First-principles data

## Li$_{2}$RaSiS$_{4}$ (I-42m), (100) face, 13.2 Å film
N12 results
electron affinity (EA): 2.7 eV

## TiSiO$_{4}$ (titanium orthosilicate) (P-42$_{1}$m), (001) face, 17.1 Å film
DFT-PBEsol results
electron affinity (EA): 3.4 eV

## Sb2Te3, sheet
DFT-HSE06 results
electron affinity (EA): 4.3 eV

## BaI$_{2}$O$_{6}$ (C2/c), (010) face, 7.9 Å film
DFT-PBEsol results
electron affinity (EA): 3.4 eV

## NaBeP (P4/nmm), (100) face, 9.4 Å film
DFT-PBEsol results
electron affinity (EA): 2.5 eV

## Hf$_{2}$CN$_{4}$ (P-3m1), (10-11) face, 8.5 Å film
DFT-PBEsol results
electron affinity (EA): 2.8 eV

## Sr$_{2}$ZnPBi (P2$_{1}$/m), (010) face, 4.5 Å film
HISS+SOC results
electron affinity (EA): 2.7 eV

## In2SnSe (I-42d), (110) surface, 6.7 Å film
DFT (LDA) results
electron affinity (EA): 4.5 eV

## BaSnO3 (R-3), (11-20) surface, 8.5 Å film
DFT-r2SCAN results
electron affinity (EA): 2.7 eV
observed: BaSnO3 (Pm-3m): electron affinity = 3.91 eV

## BaSe$_{2}$S (P-42$_{1}$m), (100) face, 7.1 Å film
HSE03 results
electron affinity (EA): 3.6 eV

## YScO3 (R-3), (10-11) surface, 13.6 Å film
r2SCAN+D3(BJ)-ATM results
electron affinity (EA): 1.2 eV

## YPdAs (Pnma), (100) face, 3.5 Å film
TASK results
electron affinity (EA): 0.9 eV

## In$_{2}$Se$_{5}$ (I4/m), (100) face, 7.3 Å film
DFT-r2SCAN results
electron affinity (EA): 4.1 eV

## NiGaO3, (001) film, about 9 Å thick ({0001} on the underlying hexagonal axes), with Sc for the outermost Ga
SCAN+rVV10 results
electron affinity (EA): 6.3 eV

## GdF$_{3}$ (gadolinium(III) fluoride) (Pnma), (010) face, 3.5 Å film
DFT-r2SCAN results
electron affinity (EA): 3.3 eV

## SrSnS$_{2}$ (Pmn2$_{1}$), (100) face, 10.4 Å film
HLE17 results
electron affinity (EA): 3.8 eV